First-principles data

Measurements on Zr3Al2 (P42/mnm) find a density of 5.34 g/cm³ (X-ray density). r²SCAN predicts that Zr3Al2 (space group P4_2/mnm, No. 136) has a D_calc of 5.31 g/cm3, a ΔE vs. competing phases of 37 meV/atom, a cohesion energy of 5.29 eV/atom and a density of states at the Fermi level of 0.96 per eV per atom. r2SCAN+rVV10 gives La2MoO6 (space group I-42m, No. 121) a D_calc of 5.29 g/cm3, a ΔE vs. competing phases of 99 meV/atom and a cohesion energy of 6.63 eV/atom. rev-vdW-DF2 gives Li2BaZn (space group R3m, No. 160) a D_calc of 3.18 g/cm3, a ΔE vs. competing phases of 24 meV/atom and a density of states at the Fermi level of 0.80 per eV per atom. r²SCAN predicts that HfRuB2 (space group Pnma, No. 62) has a D_calc of 11.13 g/cm3, a cohesion energy of 7.04 eV/atom and a density of states at the Fermi level of 0.178 per eV per atom. When Tl4GeS4 (monoclinic) is measured, the density is 6.83 g/cm³ (X-ray density). r²SCAN gives Tl4GeS4 (space group Cc, No. 9) a D_calc of 6.55 g/cm3, a ΔE vs. competing phases of -26 meV/atom and a cohesion energy of 3.18 eV/atom. r²SCAN predicts that ZrIrAl (space group P-62m) has a D_calc of 9.91 g/cm3, a cohesion energy of 6.47 eV/atom and a density of states at the Fermi level of 0.571 per eV per atom. r2SCAN+U+rVV10 gives Mn3In2Cl8 (space group C2/m, No. 12) a D_calc of 3.17 g/cm3 and a ΔE vs. competing phases of 38 meV/atom. r2SCAN+rVV10 predicts that Ra4GeSiS8 (space group Pmc2_1, No. 26) has a D_calc of 5.39 g/cm3, a ΔE vs. competing phases of 0 meV/atom and a cohesion energy of 4.65 eV/atom. r²SCAN gives HgMo6Se8 (space group R-3, No. 148) a D_calc of 7.24 g/cm3, a ΔE vs. competing phases of 53 meV/atom and a cohesion energy of 4.18 eV/atom. r2SCAN+rVV10 predicts that MgCd3Te4 (space group Amm2, No. 38) has a D_calc of 5.25 g/cm3, a ΔE vs. competing phases of 1 meV/atom and a cohesion energy of 2.61 eV/atom. r²SCAN gives RbCu2I3 (space group Pnma, No. 62) a D_calc of 4.75 g/cm3, a ΔE vs. competing phases of 3 meV/atom and a cohesion energy of 2.77 eV/atom. r²SCAN gives Ho8Cu8AuPb7 (space group Fmm2) a D_calc of 11.05 g/cm3, a ΔE vs. competing phases of 97 meV/atom and a density of states at the Fermi level of 0.39 per eV per atom. r²SCAN gives DyAg2In (space group Fm-3m, No. 225) a D_calc of 9.84 g/cm3, a ΔE vs. competing phases of -36 meV/atom and a density of states at the Fermi level of 0.33 per eV per atom. r²SCAN predicts that CaMgNi4 (space group F-43m) has a D_calc of 5.93 g/cm3, a ΔE vs. competing phases of 7 meV/atom, a cohesion energy of 3.87 eV/atom and a density of states at the Fermi level of 0.71 per eV per atom. r²SCAN gives Ba2CaC6O6N6 (space group R-3) a D_calc of 3.63 g/cm3, a ΔE vs. competing phases of -16 meV/atom and a cohesion energy of 6.03 eV/atom. r²SCAN predicts that Ba4Hf3O10 (space group I4/mmm, No. 139) has a D_calc of 7.87 g/cm3, a ΔE vs. competing phases of 0 meV/atom and a cohesion energy of 6.85 eV/atom.